1. ferroelectric orthorhombic hafnium oxide, H$_{\mathrm{i}}$, C1 geometry, q = +1: HSE06 at r2SCAN's lattice d(H–O) at the defect 0.970 Å, d(H···O) from the defect H to the closest acceptor it faces 1.969 Å
2. β-Si$_{3}$N$_{4}$ (0001) facet functionalized with NH$_{2}$ at 6.0/nm² and NH at 6.0/nm², N atom (in Cl4H5HfN3Ta; bonded to H, Ta and Hf) of the adsorbed product of the step Hf-N-H* + TaCl5 → Hf-N-TaCl4* + HCl (earlier: HfCl4 binds at N-H and loses Cl as HCl, then NH3 replaces the grafted group's Cl with NH2, releasing HCl (three times)), surface coverage 0.67 nm⁻²: PBEsol ΔSCF on r2SCAN+rVV10 geometries (remark: not checked against measurements; the product may have lower forms) XPS chemical shift of N 1s vs. N bonded to 3 H in NH$_{3}$(g) -5.44 eV
3. [Bi(H$_{2}$O)$_{8}$]³⁺(aq) + C$_{3}$H$_{3}$N$_{2}$⁻(aq) ⇌ [Bi(C$_{3}$H$_{4}$N$_{2}$)(OH)(H$_{2}$O)$_{5}$]²⁺(aq) + 2 H$_{2}$O, ligand, in any protonation state: imidazole: ωB97M-V/C-PCM//B3LYP-D4 with no outer waters (remark: the same calculation in ωB97M-V/SMD missed its lab check) log10 of the stability constant at 25 °C 30.3
4. bare ruthenium(0001), full inhibitor layer of chlorotrimethylsilane (bound by SiMe3Cl → SiC3H8Cl* + ½ H2), A = 1.57 nm², θ = 1.9 molecules nm⁻²: r2SCAN+rVV10 (remark: a denser layer of further products may form; a molecule has in effect broken; another form might fill its gaps) vacuum level relative to the Fermi level, E$_{vac}$ − E$_{F}$ 3.84 eV
5. pristine ($\bar{1}$11) facet of m-ZrO$_{2}$, C atom (bonded to H, 2 C and Hf; one of 5 alike) of intact adsorbed HfCp(NMe2)3, surface coverage 0.75 nm⁻²: PBEsol ΔSCF on r2SCAN+rVV10 geometries (remark: its lab check passed, but had no case like this) C 1s core-level binding energy (CLBE, from the surface's pre-adsorption vacuum level, aligned to one measured peak) 289.59 eV
6. one Cu atom on free-standing monolayer h-BN with a divacancy: r2SCAN+rVV10 (remark: this method missed its lab check) depth of the deepest binding site below the free-atom energy (positive if bound) 6.80 eV, lowest-energy-site energy with respect to bulk copper -2.66 eV, energy of the most strongly bound site measured from the adatom state on the pristine sheet -6.22 eV
7. zircon-type hafnium silicate, (Ti$_{\mathrm{Hf}}$ + F$_{\mathrm{O}}$) complex, charge +1, Cs symmetry, local vibrational mode: the only one, mainly a stretch of Si-F, in a phonon gap: r²SCAN (remark: its lab check passed, but had no case like this) vibrational frequency in the harmonic approximation 741 cm-1, harmonic LVM frequency ω with one ³⁰Si instead of ²⁸Si at a distance of 1.65 Å from the defect F atom 732 cm-1
8. 3-atom Ti cluster on clean Si(100), p(2×2) asymmetric-dimer reconstruction, no chemical reaction with the support: rev-vdW-DF2 (remark: the same calculation in r2SCAN+rVV10 missed its lab check; may include a change of the surface itself; an atom lies within the surface; rests on an intact structure that is metastable against reacting with the surface; the flat form isn't level) energy of the heaped or upright form less the flat-lying form 1.50 eV
9. Ta(NMe2)5 adsorbed on bare CoSi2(111), ending in a Si-Co-Si trilayer, non-dissociative adsorption, θ = 0.91 nm⁻²: r2SCAN+rVV10 (remark: not checked against measurements; at best metastable, as a reacted form is lower in r2SCAN+rVV10) ΔE$_{ads}$ (negative means binding) -1.10 eV
10. gas-phase dissociative electron attachment e⁻ + GeH3(NEtMe) → GeH3 + NEtMe⁻: CCSD(T)//ωB97X-D3(BJ) (remark: not checked against measurements) E$_{th}$ (thermochemical, 0 K) 2.43 eV
11. nitrogen-doped 2H-WSe$_{2}$ (P63/mmc) at a doping level of 5.0×10²⁰ atoms/cm³ (1.56% Se-site substitution), layered bulk crystal, periodic neutral dopants, pristine r2SCAN+rVV10 cell, no SOC: TASK on r2SCAN+rVV10 geometries (remark: not checked against measurements) computed host E$_{g}$ without dopants 1.395 eV
12. amorphous phase of InGaZnO$_{4}$ (270 K/ps quench), Ga atom (bonded to 5 O; 3.78 Å from the defect) at an O vacancy holding one H (charge +1; as H on metal; the missing O was bonded to 2 In and 2 Ga; nearest metals Ga at 1.9 Å, In at 2.2 Å, Ga at 2.6 Å, In at 2.8 Å and In at 3.5 Å): HSE06 on r2SCAN geometries (remark: such values missed their lab check; a learned potential made the glass) quadrupole interaction constant C_Q of the ⁷¹Ga nucleus -20.6 MHz
13. gas-phase dissociative electron attachment e⁻ + AlH(OMe)2 → Al(OMe)2⁻ + H: PBE0-D3(BJ)//ωB97X-D3(BJ) (remark: not checked against measurements) E$_{th}$ (thermochemical, 0 K) 2.05 eV
14. free-standing (100) film of 3 cation layers cut from body-centred tetragonal (P42/mnm) AlN, indexing cell: 5.3 × 5.3 × 3.1 Å, adsorbates: none: one-shot HSE06 on r2SCAN+rVV10 orbitals and geometries (remark: not checked against measurements) surface energy (mean of both faces) 1.62 J/m², energy relative to bulk wurtzite (P63mc) 617.5 meV per cation, energy of the crystal that it was cut from relative to the bulk wurtzite (P63mc) phase 66.6 meV per cation
15. an O vacancy holding one H in amorphous In-Ga-Zn oxide (In:Ga:Zn = 2:1:1), Fermi level at the conduction band minimum, against ½O2 and ½H2: r²SCAN (remark: a learned potential made the glass; not checked against measurements) standard deviation of the formation energy over sites, charge state +1 0.37 eV
16. InAs (space group F-43m), interstitial Na at the intrinsic stacking fault on (111), charge +1, relative to its lowest site in the bulk on the polar fault's lower-energy side: r2SCAN (VASP) (remark: not checked against measurements; uncertain by about 0.005 eV from the potential step across the fault) E$_{site}$ (1.7 Å from the fault midplane toward the cation face, neighbors: 3 As + 3 In) -0.254 eV, relative defect energy ΔE at a site with 3 arsenic and 3 indium neighbours, 1.8 Å from the fault mid-plane on the anion-face side -0.241 eV, E$_{site}$ (4.9 Å from the fault midplane toward the cation face, neighbors: 4 In + 6 As) 0.097 eV, relative energy of the site coordinated by 4 As, 4.9 Å from the fault centre towards the anion-terminated face 0.020 eV, site energy E$_{site}$ for a position adjacent to 4 As and offset 5.8 Å from the middle of the fault toward the cation-polar face -0.002 eV, relative defect energy ΔE at a site with 4 indium and 6 arsenic neighbours, 5.8 Å from the fault mid-plane on the anion-face side 0.125 eV
17. gas-phase dissociation SiH3(dmp) → SiH2(dmp) + H, dmp: 3-dimethylaminopropyl: B2GP-PLYP-D3(BJ)//ωB97X-D3(BJ) (remark: not checked against measurements) ΔE$_{diss}$(0 K) 3.75 eV
18. amorphous MoO3 with 4.1 OH per nm² (a model of molybdenum's native oxide), reaction MoOF4 → MoOF3* + F*, 1.46 nm² cell: optB88-vdW//r2SCAN+rVV10 (remark: r2SCAN+rVV10 missed its lab check on barriers; from a constrained structure, not a true saddle; one patch of a glass that a learned potential made) activation energy E$_{a}$ referenced to the adsorbed state 1.13 eV, E$_{TS}$ − E(separated reactants) 0.12 eV
19. amorphous In-Ga-Zn oxide (In:Ga:Zn = 2:1:3), O atom (bonded to 3 In and 1 Ga; to 2 In and 1 Ga without the defect; 3.64 Å from the defect) at an O vacancy holding one H (charge -1; as H on metal; the missing O was bonded to 1 In, 2 Ga and 1 Zn; nearest metals Ga at 1.3 Å, In at 1.7 Å, Zn at 2.7 Å, Ga at 3.1 Å and Zn at 3.3 Å): HSE06 on r2SCAN geometries (remark: such values missed their lab check; a learned potential made the glass; metals trap two of the electrons, and in HSE06 such forms are almost never as stable as charge +1) ¹⁷O C_Q -2.68 MHz
20. oxygen vacancy point defect sitting on the 180° wall between polar domains, wall plane (10$\bar{1}$0), in ZnO with the wurtzite (B4) structure, zigzag inversion domain boundary (IDB*), charge state q = 0, one defect per 101 Å² of wall: r2SCAN on r2SCAN+rVV10 geometries (remark: not checked against measurements) defect–wall interaction energy, with attraction counted as positive 0.091 eV, absolute energy difference between the two domains 0.000 eV
21. Al (space group Fm-3m), cleavage through a sheet of Mn on Al sites in the (111) plane, 3.63 Mn per nm² or 1 per 4 primitive cells of the plane, neutral cell, cut between atomic planes 2.30 Å apart: RPBE on rescaled r2SCAN geometries (remark: not checked against measurements) energy per unit cross-sectional area to cleave into two relaxed surfaces 1.635 J/m²
22. A-lanthanum oxide, (F$_{\mathrm{O}}$ + Al$_{\mathrm{La}}$) complex, most stable configuration of each charge state: HSE (remark: the supercell may bias an open shell's anisotropy; unreliable, as a carrier is only weakly bound; not checked against measurements) P$_{min}$ (q = 0), lowest principal value of the elastic dipole tensor P$_{ij}$ (P > 0 for expansion) -7.1 eV, intermediate principal elastic dipole component, charge 0 (sign convention: positive = expansive) -4.6 eV, P$_{1}$ in the 0 charge state (elastic dipole principal values ordered P$_{1}$ ≥ P$_{2}$ ≥ P$_{3}$, positive for dilatation of the crystal) 2.9 eV
23. an isolated pair of neutral Y and I atoms, lowest electronic state found, spin-unrestricted: scalar-relativistic r2SCAN ⟨S**2⟩ at r = 0.35 Å 2.11, ⟨S**2⟩ at r = 0.4 Å 0.00, ⟨S**2⟩ at r = 0.45 Å 0.00, ⟨S**2⟩ at r = 0.5 Å 6.02, ⟨S**2⟩ at r = 0.6 Å 0.00, ⟨S**2⟩ at r = 0.7 Å 0.00
24. HfN (hafnium nitride) (space group Fm$\bar{3}$m), Zn$_{\mathrm{i}}$: r²SCAN (remark: not checked against measurements; it pushes an atom of N off its site) Zn defect formation energy (reference: elemental bulk Zn) 8.17 eV